rocksalt HoS
functional: r2SCAN
volume-normalized absorption cross section of a small nanosphere in water (400–700 nm): 70 μm²/μm³
volume-normalized absorption cross section of a small nanosphere in water (700–1350 nm): 1.6 μm²/μm³

hexagonal Dy5Si3B (space group P63/mcm)
functional: r2SCAN
mean imaginary part of the interband dielectric function from 800 to 2500 nm: 25

CoRhAs (space group F-43m)
functional: r2SCAN
As 4p orbital occupancy per atom: 3.6
DOS-weighted average of E − EF over occupied As 4p states: -5.30 eV

monoclinic Sn3AlSr (space group C2/m)
functional: r2SCAN
R at λ = 450 nm: 64 %
R at λ = 550 nm: 63 %
R at λ = 633 nm: 63 %
R at λ = 650 nm: 63 %

monoclinic PdLi2Rb2O4 (space group C2/m)
functional: r2SCAN+SOC
hole-band spin splitting: 0.00 meV
coefficient α of the SOC-induced valence-band spin splitting: 0.00 eV Å
spin splitting ΔCB: 0.00 meV
conduction-band spin-splitting coefficient α: 0.00 eV Å

PbFeO4 (space group P2/c)
functional: r2SCAN+U
elastic constant C44: 48.4 GPa
elastic constant C55: 69.7 GPa
elastic constant C66: 76.6 GPa
elastic constant C15: 14.9 GPa
elastic constant C25: -15.5 GPa
elastic constant C35: 1.9 GPa

tetragonal MnSr2O4 (space group I4/mmm)
functional: r2SCAN+U
density of states effective mass for electrons: 1.5 m_e
NC (300 K): 4.7e+19 per cm³
energy offset of the next same-spin conduction band: 1.06 eV
hole mass: 2.2 m_e
hole DOS mass mdh: 4.2 m_e
effective density of states in the valence band at room temperature: 2.2e+20 per cm³

monoclinic C14H19NO4S (space group P21)
functional: r2SCAN+rVV10 shifted to the HSE06 gap
long-wavelength limit of the optical refractive index n∞: 1.70
high-frequency relative permittivity: 2.88
n at 589 nm: 1.72
long-wavelength Δn: 0.102
Δn at 589 nm: 0.108
Vd: 36

monoclinic In3Pd2Y2 (space group C2/m)
functional: r2SCAN
interband ε2 at 3 eV: 10
interband ε2 at 5 eV: 7.2

triclinic K2MgCr2O8·2H2O (space group P-1)
functional: r2SCAN
average net Bader charge per K atom: 0.88 e
average net Bader charge per Mg atom: 1.78 e
average net Bader charge per Cr atom: 2.19 e
average net Bader charge per O atom: -1.05 e
average net Bader charge per H atom: 0.64 e

monoclinic Mn4Sr7O13 (space group P21/c)
functional: r2SCAN+U
valence-band separation Ev1 − Ev2 within the VBM spin channel: 0.00 eV

La3NiPt2Sn3 (space group P-62m)
functional: r2SCAN
interband ε2 at 3 eV: 16
interband ε2 at 5 eV: 8.7